{"formula": "ZrHf₂N₂", "sg": "No. 166", "xc": "LDA", "magnetic moment [μB per atom]": 0.00}
{"formula": "MoLaN₃", "sg": "No. 15", "xc": "r2SCAN", "shear modulus [GPa]": 38, "Young's modulus [GPa]": 100}
{"formula": "rock-salt yttrium(III) nitride", "sg": "No. 225", "xc": "r2SCAN+rVV10", "formation energy [eV per atom]": -2.04, "experiment": "formation enthalpy = -71 kcal/mol (298 K)"}
{"formula": "Ba3Zn3(TeO6)(PO4)2", "sg": "P321", "xc": "r2SCAN+rVV10", "magnetic moment [μB per atom]": 0.00}